Simulation summary

Ca on BAs(110) was studied in r²SCAN with HSE06 band edges (remark: this method failed a lab check: a barrier's change between two contacts on one III–V crystal; this method failed a lab check: a barrier's change between two nitrides or other such compounds on Si or Ge), where its electron injection barrier equals 1.28 eV and its hole injection barrier equals 0.484 eV.
Within r²SCAN, VW3B2 [Cm] is found to have a cell volume per atom of 11.8 Å³ per atom.
zirconium disilicide (010) with a strontium(0001) overlayer, coincidence cell 3 was studied in r²SCAN+rVV10, where its shortest nearest-neighbor distance across the interface equals 2.93 Å and its contact potential difference (CPD) equals -2.68 eV.
Within r²SCAN+rVV10, hexagonal cadmium selenide (10-10) with a Ba$_{2}$ZrO$_{4}$(001) overlayer is found to have an ideal work of separation of 0.713 J/m², a shortest nearest-neighbor distance across the interface of 2.18 Å and a potential step due to the interface dipole of -2.67 eV.
Ti$_{4}$Ga$_{2}$N [P4/mmm] was studied in r²SCAN, where its cell volume per atom equals 14.2 Å³ per atom.
Within r²SCAN+rVV10, cubic zinc sulfide (100) with a scandium monosulfide (100) overlayer, coincidence cell 2 is found to have a shortest nearest-neighbor distance across the interface of 2.60 Å and a potential step due to the interface dipole of -0.737 eV.
Within r²SCAN+rVV10 with HSE06 band edges, a zinc telluride (111)A/bismuth telluride (0001) heterostructure, coincidence cell 2 is found to have a valence band offset of ZnTe with respect to Bi$_{2}$Te$_{3}$ of 0.839 eV and a conduction band offset of ZnTe with respect to Bi$_{2}$Te$_{3}$ of 2.61 eV.
Within r²SCAN+rVV10, lanthanum hafnate (110) with a lithium tantalate (11-20) overlayer is found to have an ideal work of separation of 1.61 J/m², a shortest nearest-neighbor distance across the interface of 1.94 Å and a potential step due to the interface dipole of 0.928 eV.
P-3m1 MgCl2(0001) on P63/mmc InSe(0001), fit 2 was studied in r²SCAN+rVV10, where its ideal work of separation equals 0.174 J/m², its shortest nearest-neighbor distance across the interface equals 3.54 Å and its potential step due to the interface dipole equals -0.0517 eV.
magnesium titanate (01-12) with a zinc oxide (10-10) overlayer, coincidence cell 2 was studied in r²SCAN+rVV10, where its ideal work of separation equals 1.20 J/m², its shortest nearest-neighbor distance across the interface equals 1.91 Å and its potential step due to the interface dipole equals 0.139 eV.
a Ti$_{2}$GaN(0001) contact to aluminum nitride (11-20), coincidence cell 4 was studied in r²SCAN+rVV10 with HSE06 band edges (remark: this method failed a lab check: a barrier's change between two metals on one substrate), where its electron injection barrier equals 2.15 eV and its hole injection barrier equals 3.49 eV.
Within a learned potential, on a structure that it relaxed and DFT didn't, Cu$_{2}$Mg$_{3}$S$_{4}$ [R-3m] (partner: Ag(001), face: (0 0 1)) is found to have a work of adhesion to Ag(001) from a machine-learning potential (structure relaxed with the potential, not with DFT) of 1.21 J/m², a W$_{ad}$/W$_{coh}$ with Ag(001) (MLIP energies and geometry, not DFT-relaxed) of 0.46 and a specific interfacial energy with the (001) face of silver from an ML force field (geometry optimised by the force field rather than DFT) of 0.87 J/m².
Within r²SCAN+rVV10 with HSE06 band edges, the gold(111)/1L-WSe$_{2}$ junction (remark: this method failed a lab check: a barrier's change between two contacts, against spectra) is found to have an electron injection barrier of 0.925 eV and a hole injection barrier of 0.824 eV.
Within r²SCAN+rVV10 with HSE06 band edges, a KPrO$_{2}$(10-14)/rhombohedral germanium telluride (11-20) heterostructure (remark: 4f levels left out) is found to have a valence band offset of KPrO$_{2}$ with respect to GeTe of -2.11 eV and a conduction band offset of KPrO$_{2}$ with respect to GeTe of 2.20 eV.
gallium phosphide (110) with a copper gallium diselenide (110) overlayer was studied in r²SCAN+rVV10, where its ideal work of separation equals 1.56 J/m², its shortest nearest-neighbor distance across the interface equals 2.20 Å and its potential step due to the interface dipole equals -0.00144 eV.
TaRu4Al3 [Im-3m] was studied in r²SCAN, where its ΔH$_{f}$ equals -0.75 eV per atom.
magnesium iodide (0001) with a palladium ditelluride (0001) overlayer was studied in r²SCAN+rVV10 (remark: this method failed a lab check: work of separation), where its ideal work of separation equals 0.250 J/m².
Within r²SCAN+rVV10, trigonal lanthanum oxide (0001) with a lanthanum hexaboride (111) overlayer, coincidence cell 2 (remark: this method failed a lab check: work of separation) is found to have an ideal work of separation of 0.925 J/m².
PdCoO$_{2}$(01-15) with a ruthenium(0001) overlayer was studied in r²SCAN+rVV10, where its ideal work of separation equals 3.17 J/m², its shortest nearest-neighbor distance across the interface equals 2.14 Å and its contact potential difference (CPD) equals 0.671 eV.
the ZnCdS (Zn fraction 0.5)/InAlP (In fraction 0.125) heterojunction grown on GaAs(110) was studied in HSE06 + spin-orbit coupling (remark: this method failed a lab check: barrier for electrons), where its conduction band offset of In$_{0.125}$Al$_{0.875}$P with respect to Zn$_{0.5}$Cd$_{0.5}$S equals 0.340 eV.
Fm-3m Mg2Si(111) on C2/m MnPS3(001) was studied in r²SCAN+rVV10 with HSE06 band edges, where its valence band offset of Mg$_{2}$Si with respect to MnPS$_{3}$ equals 1.80 eV and its conduction band offset of Mg$_{2}$Si with respect to MnPS$_{3}$ equals -0.650 eV.
Within r²SCAN+rVV10 with HSE06 band edges, a silica(101) (P4$_{1}$2$_{1}$2)/lutetium phosphate (110) heterostructure is found to have a valence band offset of SiO$_{2}$ with respect to LuPO$_{4}$ of -0.0274 eV and a conduction band offset of SiO$_{2}$ with respect to LuPO$_{4}$ of -0.762 eV.
KTaO3 [R-3] was studied in a fit to the RPA's screening (on r²SCAN's bands), where its inverse range of the dielectric screening equals 1.36 Å⁻¹.
Ba$_{5}$Nb$_{4}$O$_{15}$(0001) with a zirconium disulfide (0001) overlayer was studied in r²SCAN+rVV10, where its ideal work of separation equals 0.305 J/m², its shortest nearest-neighbor distance across the interface equals 3.21 Å and its potential step due to the interface dipole equals 0.336 eV.
Within r²SCAN+rVV10, C2/m Ni3Sn4(001) on Fm-3m NaCl(100), fit 2 (remark: this method failed a lab check: work of separation) is found to have an ideal work of separation of 0.306 J/m².
a zinc selenide (110)/cubic hafnium oxide (110) heterostructure was studied in r²SCAN+rVV10 with HSE06 band edges, where its valence band offset of ZnSe with respect to HfO$_{2}$ equals 2.36 eV and its conduction band offset of ZnSe with respect to HfO$_{2}$ equals -0.732 eV.
zinc silicon nitride (100) with a FeAl$_{6}$(001) overlayer was studied in r²SCAN+rVV10, where its shortest nearest-neighbor distance across the interface equals 1.81 Å and its potential step due to the interface dipole equals -0.391 eV.
Within r²SCAN, HfNb2S3 [P-62m] is found to have a magnetization M of 0.00 μB/atom.
Within r²SCAN+rVV10, R-3m Sb(0001) on P42/mnm SnO2(101) (remark: this method failed a lab check: work of separation) is found to have an ideal work of separation of 0.644 J/m².
Within a dielectric-dependent hybrid + spin-orbit coupling, the β-Ga2O3/β-(Al0.125Ga0.875)2O3 heterojunction grown on β-(Al0.125Ga0.875)2O3(−201) is found to have a conduction band offset of β-(Al0.125Ga0.875)2O3 with respect to β-Ga2O3 of 0.192 eV, a calculated E$_{g}$(β-Ga$_{2}$O$_{3}$) of 5.12 eV and a calculated E$_{g}$(β-(Al0.125Ga0.875)2O3) of 5.31 eV.
a lithium chloride (100)/sodium fluoride (100) heterostructure was studied in r²SCAN+rVV10 with HSE06 band edges, where its valence band offset of LiCl with respect to NaF equals 1.44 eV and its conduction band offset of LiCl with respect to NaF equals 0.495 eV.
Ba$_{3}$TiO$_{5}$ [I4/mcm] was studied in r²SCAN, where its ΔH$_{f}$ equals -3.18 eV per atom.